- hydroxyl-terminated α-Al2O3(0001) (15.3 μ-OH/nm²), band of the O-H stretch of hydrogen-bonded OH bonded to two Al (2 modes per cell) at the reacting site before the step O-H* + (O)2MoF4* → (O)3MoF3* + HF (earlier: MoF6 binds at O-H and loses F as HF, then the grafted group loses F as HF to another O-H), 1.4 nm² surface cell: rev-vdW-DF2 (remark: such values missed their lab check in r2SCAN+rVV10) intensity-weighted mean harmonic frequency 3496 1/cm
- α-cristobalite SiO2(101) with 4.9 single silanols per nm², band of the Si-O stretch of OH bonded to Si (mixed with the motion of the slab's own bonds; 2 modes per cell) at the reacting site before the step O-HfCl3* + tBuOH → O-HfCl2(OtBu)* + HCl (earlier: HfCl4 binds at O-H and loses Cl as HCl), 1.6 nm² cell: PBEsol (remark: not checked against measurements; rough, from few k-points) infrared band strength per cell, summed over the two in-plane axes 160 km/mol
- Si2N2O (Cmc21), Cr on Si's site, charge 0, spin 1, about C1 symmetry, nucleus: Si with 1 O at 1.62 Å and 3 N at 1.72 Å, 3.06 Å from the atom with the most spin: DD-PBE0 on HSE06 geometries (remark: the isotropic part lacks core polarization) isotropic hyperfine constant a(²⁹Si) -10.2 MHz, A_dip(²⁹Si) (A∥ = A_iso + 2A_dip) -1.11 MHz
- amorphous oxide of In and Ga in the atomic ratio 1:5, In atom (bonded to 6 O at 2.07 to 2.42 Å), quenched sample no. 6, free of defects: r²SCAN with semicore states (remark: such values missed their lab check, which had only other elements; a learned potential made the glass) ¹¹⁵In C_Q 294 MHz
- amorphous oxide of Ga and Zn in the atomic ratio 5:1, Ga atom (with a share of the trapped electrons; neighbours O at 1.84, 1.91 and 1.97 Å; nearest metal Ga at 2.48 Å; 2.69 Å from the defect) at interstitial H (charge -1; as a hydroxyl; nearest metals Ga at 2.4 Å, Ga at 2.5 Å, Ga at 2.5 Å, Ga at 2.7 Å and Ga at 2.9 Å): r2SCAN (remark: such values missed their lab check; a learned potential made the glass; metals trap two of the electrons; includes a lasting rearrangement of the glass) nuclear quadrupole coupling constant C_Q of ⁷¹Ga -21.8 MHz, EFG asymmetry parameter η 0.31
- wurtzite-type GaN with indium substituted on 8.33% of the cation sites, (0001) film under +1% biaxial strain, one quasirandom Ga44In4N48 supercell, lowest of the unconstrained polarization-reversal paths found, 48 f.u. reversed: HSE06 on r²SCAN+rVV10 geometries theoretical electronic band gap (at the transition state) 2.72 eV
- β-Ga2O3 (C2/m), P on O's site, on the O site with 4 Ga neighbours at a mean 2.01 Å, net spin 0 μB at charge +5 and 1 μB at charge +4: HSE06 (remark: it has rearranged away from the named sites; the same atoms are lower as another defect; one charge is never the lowest (negative U); an unsure charge correction; from an extrapolated curve; such values missed their lab check) Franck–Condon shift dFC in charge state +4, from the geometry of charge state +5 1.81 eV, S (q = +4, from the q = +5 geometry) 48
- clean cubic TaN(100) in a distorted geometry, O atom (bonded to 2 Ta of the surface) of adsorbed atomic O, 0.65 nm⁻² coverage: r²SCAN ΔSCF on r²SCAN+rVV10 geometries (remark: not checked against measurements; the thin slab distorts; the surface is metastable, as it has a lower form; a lower magnetic state wasn't used; the slab is probably too thin, so it may be 0.4 eV off; a bond of the surface opens) XPS chemical shift of O 1s vs. O bonded to 2 H in H2O(g) (adsorbate-free surface work function added) -6.19 eV, O 1s binding-energy shift excluding final-state relaxation, with the pre-adsorption surface work function added (reference: O bonded to 2 H in gas-phase H2O) -0.72 eV, final-state (FS) term of the O 1s CLS (ref. O bound to 2 H in H2O gas, adsorbate-free surface WF added) -5.47 eV
- aqueous Si-O bond scission in Si(NH2)(OH)2-OSiH3, a silicon oxynitride cluster, by 2 HF, 3 extra explicit H2O, [preassociated etchant] = 1 M, associative alternative to the lowest-energy path found: PBE0-D3(BJ)/SMD//B3LYP-D4 (remark: this method missed its lab check) free energy of activation ΔG_act (25 °C, max. rise from reactants or any prior minimum) 48.1 kJ/mol
- monoclinic HfO2, Mg_{Hf}-F_{O} complex, charge 0, spin 1/2, on the O site with 3 Hf at a mean 2.08 Å, about C1 symmetry, nucleus: O with 3 Hf at 2.04 to 2.18 Å, 2.64 Å from the atom with the most spin: PBEsol on HSE06 geometries (remark: this charge is never the stable one; the sign means little, as η is near 1) nuclear quadrupole coupling constant of ¹⁷O 1.37 MHz
- zinc-blende phase of AlN in which beryllium substitution for 18.8% of the cations is compensated by vacancies on 6.25% of the nitrogen sublattice, zero stress, one Al39Be9N45 special quasirandom structure (SQS): r2SCAN (remark: not checked against measurements) energy difference from the wurtzite phase, E − E_wurtzite 105.3 meV per formula unit
- amorphous oxide of In and Zn in the atomic ratio 1:3, O atom (bonded to 2 In and 2 Zn at 1.96 to 2.26 Å), quenched sample no. 5, free of defects: r²SCAN with semicore states (remark: such values missed their lab check; a learned potential made the glass; the sign means little, as η is near 1) ¹⁷O NMR quadrupolar coupling parameter C_Q -2.68 MHz
- reaction Zr(N(CH3)2)3(Cp)* + H* → Zr(N(CH3)2)3* + CpH* on Si-terminated ZrSi2(021) (axes c < a < b): harmonic transition-state theory on r²SCAN+rVV10//rev-vdW-DF2 (remark: the same calculation in rev-vdW-DF2 missed its lab check on barriers; a much lower path may exist; only an estimate, as no saddle converged) log10 of the forward reaction rate per site in s⁻¹ at unit coverages and 200 °C -6.6, log10 of the forward reaction rate per site in s⁻¹ at unit coverages and 300 °C -2.9, log10 of the forward reaction rate per site in s⁻¹ at unit coverages and 400 °C -0.2, log10 of the reverse rate coefficient in s⁻¹ per surface site at 300 °C, for unit coverages of the reacting species -7.0
- missing O atom near the interface of noncrystalline SiO2 with the β-Ga2O3(-201) surface, 1.5 Å into the amorphous SiO2 from interface 1, total charge 0, reaction: among the atoms of Si-Si + a free H atom, a step that forms Ga-O and Si-H: r2SCAN (remark: one path at one site in one model; a more direct path may be much lower; may include a change elsewhere in the stack; the start is hardly a minimum; only H's modes are counted; not checked against measurements) zero-point energy of the transition state minus that of the reactant state, with hydrogen 0.005 eV, ZPE(TS) − ZPE(initial state), D isotope 0.004 eV, ΔZPE‡_rev (H) -0.179 eV, ΔE_ZPE,rev (D) -0.127 eV, ZPE correction to the reaction energy (H) 0.184 eV, zero-point energy correction to the reaction energy, with deuterium 0.130 eV
- Ni/Si-terminated NiSi(111) precovered with 1.9 (EtCp) per nm², with SiHCl2 adsorbed, supercell area of 1.54 nm²: r²SCAN+rVV10//rev-vdW-DF2 (remark: the same calculation in rev-vdW-DF2 missed its lab check on clean surfaces) formation energy referenced to gas-phase HCl, SiH4 and H2 -2.91 eV
- Hf(OtBu)4 adsorbed on Si0.5Ge0.5(100)-(2×1), with one H on each dimer atom, coverage 0.41 × 10¹⁴ cm⁻², molecular state: HSE06-D3//r²SCAN+rVV10 (remark: not checked against measurements; one random arrangement of the alloy) adsorption energy (negative if bound) -0.89 eV
- AlN, O_{N}-Be_{Al} complex, charge 0, Cs symmetry, atom: the defect's Be, with 3 N as neighbours: r2SCAN highest local vibrational mode (LVM) frequency with only this atom allowed to move 655 1/cm, Einstein-oscillator wavenumber ν̃_E for one atom vibrating along its second-stiffest axis in an otherwise rigid lattice 642 1/cm, lowest principal Einstein frequency of the atom with the rest of the lattice held fixed 479 1/cm
- OsAl (Pm-3m), Mn in solid solution, rich limits from the elemental reference phases or the onset of spontaneous vacancy formation, neglecting secondary compound phases: PBEsol on r²SCAN geometries (remark: the same calculation in r2SCAN missed its lab check) equilibrium activation energy for diffusion by the Al vacancy mechanism, relative to its most stable site (Os-rich limit) 7.15 eV, equilibrium activation energy for diffusion by the Al vacancy mechanism, relative to its most stable site (Al-rich limit) 9.04 eV
- ligand redistribution TiHF3(g) + SiH4(g) → TiH2F2(g) + SiH3F(g): ωB97X-D3(BJ) d(Ti-F) for the reacting bond of reactant 1 1.75 angstrom, Ti–F Mayer bond order in the first reactant (reacting bond) 0.98, Hirshfeld atomic charge on titanium in reactant 1 0.75 e, d(Si–H) of the reacting bond in the second reactant 1.48 angstrom, second-reactant Mayer bond order for the Si–H bond that undergoes reaction 0.96, charge on the silicon centre in the second reactant by Hirshfeld partitioning 0.29 e
- Si(111), with one OH on each top Si atom, reaction O-H* + InMe3 → O-InMe2* + CH4 (first ligand exchange), cell area 1.15 nm²: RPBE//r²SCAN+rVV10 (remark: not checked against measurements) energy change on reactant adsorption (adsorbed minus separated) 0.14 eV, E_rxn (non-interacting reactants to non-interacting products) -0.85 eV, ΔE_rxn from separated reactants to products still adsorbed on the surface -0.78 eV, desorption energy of the gaseous byproduct -0.08 eV
- rhombohedral (R3m) InGaZnO4 in which 4% of the In is replaced by Ta ([Ta] = 4.9×10²⁰ cm⁻³), periodically doped crystal, Ga and Zn segregated by layer, neutral dopants, cell held at the pristine r2SCAN size and shape, no spin-orbit interaction: r2SCAN (remark: not checked against measurements) ΔE_VBM (doped minus undoped, host cores aligned) 0.010 eV, remaining spectral weight at the top of the valence band 99 %, Ta-projected weight of the valence-band edge 0.0 %, conduction-band shift ΔEc relative to the undoped crystal, aligned at the host cores -0.014 eV, retained spectral weight at the conduction band minimum (CBM) 99 %, projection of the CBM state onto Ta 0.7 %
- Rh(111) (clean surface), ordered monolayer of the phosphonic acid C4H11O3P (R-PO(OH)2 → RPO3* + H2, R = butyl), 3.22 × 10¹⁴ molecules/cm², 1 per cell: r²SCAN+rVV10 on rev-vdW-DF2 geometries (remark: not checked against measurements) SAM formation energy per molecule vs the unfunctionalized surface and gas-phase precursor (negative if exothermic) -1.37 eV, work function of the bare surface 5.25 eV
- rutile GeO2 (P42/mnm), Zn_{Ge} defect, charge +1, spin 3/2, about C2h symmetry, nucleus: O with 2 Ge at 1.84 to 1.89 Å and 1 Zn at 1.95 Å, 2.53 Å from the atom with the most spin, mean of 2 alike: HSE06 p contribution to the site's PAW-sphere spin magnetisation 0.176 electrons
- reaction HI* → H* + I* on Ru(0001) precovered with 1.3 dmpd per nm², 1.59 nm² cell, dmpd: 2,4-dimethylpentadienyl: RPBE//rev-vdW-DF2 (remark: not checked against measurements; an adsorbed state may be short-lived) ΔE of reaction with adsorbates at infinite separation -2.20 eV